Simulation summary

With rev-vdW-DF2, we obtain for the reaction CCCCC* → CCCC* + C* on Si-terminated MnP-type RhSi(011) (axes b < a < c) a dTS(C–C) of the breaking bond of 2.16 angstrom, an abs(ν_imag) at the TS, rigid slab of 253 cm-1, a net adsorbate charge at the transition state from Bader analysis of -2.85 e and a zero-point energy correction to the forward activation energy of -0.07 eV. With ωB97M-V/SMD//B3LYP-D4 with no outer waters and a literature proton hydration energy, we obtain for [Ru(C2H3O2)(H2O)5]²⁺(aq) ⇌ [Ru(C2H3O2)(OH)(H2O)4]⁺(aq) + H⁺(aq) (ligand, in any protonation state: acetate) (remark: this method missed its lab check; the method's mean absolute error on like measurements is 4.1 log units; a structure keeps a stray imaginary mode) a −log₁₀ Ka (T = 25 °C) of -3.9 and a standard Gibbs energy of reaction (ΔrG°) at 25 °C of -22.5 kJ/mol. With HSE, we obtain for the Pt-O pair (Pt_{Si}–O_{i}) in Si (charge -1, spin 1/2, about Cs symmetry) (remark: sensitive to the k-mesh) a total spin population on the O atoms of 0.00 electrons, a total spin population on the Pt atoms of 0.21 electrons and a total spin population on the Si atoms of 0.78 electrons. With r2SCAN+rVV10, we obtain for single Bi atom on freestanding GaS monolayer with one S vacancy in the top S layer (where it lands from below) (remark: this method missed its lab check) a z coordinate relative to the sheet's mid-plane of -5.51 angstrom. With B2GP-PLYP-D3(BJ)//ωB97X-D3(BJ), we obtain for the gas-phase dissociative electron attachment e⁻ + Ta(NtBu)(NH2)2 → Ta(NtBu)(NH2) + NH2⁻ (remark: not checked against measurements; spin-contaminated) a thermochemical onset at 0 K of 3.92 eV. With RPBE//r2SCAN+rVV10, we obtain for the reaction H* + H* → H2(g) (recombinative desorption) at an adatom and the nearest rest atom (Si-H and Ge-H) on Si(111)-2×2 with adatoms, otherwise clean (1.54 nm² cell) (remark: r2SCAN+rVV10 missed its lab check on barriers) a ΔE‡ of 1.93 eV and a reverse activation barrier measured from the adsorbed final state of 1.02 eV. With transition-state theory on optB88-vdW//r2SCAN+rVV10, we obtain for the reaction Ta(NtBu)(NMe2)3 → Ta(NtBu)(NMe2)2* + NMe2* (Ta(NtBu)(NMe2)3 = (tert-butylimido)tris(dimethylamido)tantalum) at a full inhibitor layer of aniline (bound by aniline → C6H6N* + ½ H2; 2.0 per nm²) on pristine W(110) (1.48 nm² cell, gas at 10 Pa) (remark: not checked against measurements; with estimated vibrations) a lg(k/s⁻¹) for the reaction starting from the adsorbed state, 250 °C of 2.6. Calculations on substitutional P on the O site (PO) in sapphire (Al2O3) (net spin 1 μB at charge +4 and 0 μB at charge +3) with HSE (remark: it has rearranged away from the named sites; an unsure charge correction; such values missed their lab check) yield an emission linewidth at 0 K for electron capture by the +4 charge state of 0.71 eV and an emission FWHM at 0 K for hole capture in charge state +3 of 0.71 eV. With HSE06 ΔSCF on r2SCAN+rVV10 geometries, we obtain for a Cl atom (in BCl; bonded to B) of the adsorbed product of the step O-H* + O-BCl2* → (O)2BCl* + HCl (earlier: BCl3 binds at O-H and loses Cl as HCl) on a-SiO2 (4.1 OH/nm²) (coverage 0.69 per nm²) (remark: its lab check passed, but had no case like this; one small patch, and a learned potential made the glass; the surface is metastable, as it has a lower form; the product may have lower forms) a Cl 2p3/2 core ionization energy (relative to the vacuum level of the surface with no adsorbate, calibrated using one experimental peak) of 205.82 eV. With optB88-vdW//rev-vdW-DF2, we obtain for the reaction Ta(Cp)* → Ta* + (Cp)* on N-terminated ε-TaN(10-11) (remark: this method puts whole depositions too far uphill) a reaction energy at infinite separation of the adsorbed species of 1.34 eV. With PBE0-D3(BJ), we obtain for the gas-phase reaction BH2(NiPr2) → BH2(NHiPr) + propene an absolute value of the TS imaginary frequency of 1960 cm-1, an internuclear distance of the partially broken C-H bond in the activated complex of 1.319 angstrom, an internuclear distance of the partially broken N-C bond in the activated complex of 2.220 angstrom and an internuclear distance of the partially formed N-H bond in the activated complex of 1.482 angstrom. Calculations on an isolated slab with 6 metal-atom layers built from bulk ferroelectric Pca21 ZrO2 in the (010) orientation (polar axis c, with 1 HCl taken up on each face per 27 Å² cell) with r2SCAN+rVV10 (remark: not checked against measurements) yield an average surface M–Cl_2c bond length of 2.75 angstrom, an average Bader charge of 2-fold coordinated surface Cl of -0.69 e, an average surface M–O_2c bond length of 1.94 angstrom, an average Bader charge of 2-fold coordinated surface O of -1.17 e, an average surface M–O_4c bond length of 2.21 angstrom and an average Bader charge of 4-fold coordinated surface O of -1.37 e.